* SnCa2Ge2 (P4/mbm): r2SCAN electrons per atom (filled shells, Sn 5s) 1.6, band centre from the Fermi level (filled shells, Sn 5s) -6.87 eV, electrons per atom (filled shells, Sn 5p) 2.9, band centre from the Fermi level (filled shells, Sn 5p) -2.60 eV, electrons per atom (filled shells, Ge 4s) 1.6, band centre from the Fermi level (filled shells, Ge 4s) -8.28 eV
* C7H15NaO7Te (P21): r2SCAN+rVV10 electrons per atom (filled shells, Te 5s) 1.4, band centre from the valence band top (filled shells, Te 5s) -8.45 eV, electrons per atom (filled shells, Te 5p) 2.3, band centre from the valence band top (filled shells, Te 5p) -3.49 eV
* Pd2InO4 (I41/a): r2SCAN electrons per atom (filled shells, O 2p) 4.9, band centre from the Fermi level (filled shells, O 2p) -3.52 eV
* Cu2Y2O5 (Pnma): r2SCAN electrons per atom (filled shells, Y 4d) 1.2, band centre from the valence band top (filled shells, Y 4d) -3.46 eV, electrons per atom (filled shells, Cu 3d) 9.2, band centre from the valence band top (filled shells, Cu 3d) -2.34 eV, electrons per atom (filled shells, O 2p) 5.0, band centre from the valence band top (filled shells, O 2p) -3.05 eV
* CaY3Ag2 (Pmc21): r2SCAN electrons per atom (filled shells, Y 4d) 2.2, band centre from the Fermi level (filled shells, Y 4d) -1.20 eV, electrons per atom (filled shells, Ag 4d) 9.7, band centre from the Fermi level (filled shells, Ag 4d) -5.19 eV
* Zn3CaSi (Imma): r2SCAN electrons per atom (filled shells, Zn 3d) 10, band centre from the Fermi level (filled shells, Zn 3d) -7.86 eV, electrons per atom (filled shells, Si 3p) 4.2, band centre from the Fermi level (filled shells, Si 3p) -3.17 eV
* NdCl3·6H2O (P2/c): r2SCAN+rVV10 electrons per atom (filled shells, Cl 3p) 5.6, band centre from the valence band top (filled shells, Cl 3p) -0.48 eV
* LiBrO4·3H2O (P63mc): r2SCAN+rVV10 electrons per atom (filled shells, H 1s) 0.4, band centre from the valence band top (filled shells, H 1s) -6.05 eV, electrons per atom (filled shells, Br 4p) 1.7, band centre from the valence band top (filled shells, Br 4p) -6.26 eV, electrons per atom (filled shells, O 2p) 4.9, band centre from the valence band top (filled shells, O 2p) -2.46 eV
* C14H2F10N2 (P21/c): r2SCAN+rVV10 electrons per atom (filled shells, F 2p) 5.2, band centre from the valence band top (filled shells, F 2p) -6.26 eV
* PbPd2La2 (P4/mbm): r2SCAN electrons per atom (filled shells, La 5d) 2.0, band centre from the Fermi level (filled shells, La 5d) -2.36 eV, electrons per atom (filled shells, La 4f) 0.2, band centre from the Fermi level (filled shells, La 4f) -1.97 eV, electrons per atom (filled shells, Pd 4d) 9.2, band centre from the Fermi level (filled shells, Pd 4d) -3.28 eV
* WRh8 (I4/mmm): r2SCAN electrons per atom (filled shells, W 5d) 4.7, band centre from the Fermi level (filled shells, W 5d) -3.52 eV, electrons per atom (filled shells, Rh 4d) 8.2, band centre from the Fermi level (filled shells, Rh 4d) -3.02 eV
* PbMgEu (Pnma): r2SCAN electrons per atom (filled shells, Pb 6p) 3.6, band centre from the Fermi level (filled shells, Pb 6p) -1.99 eV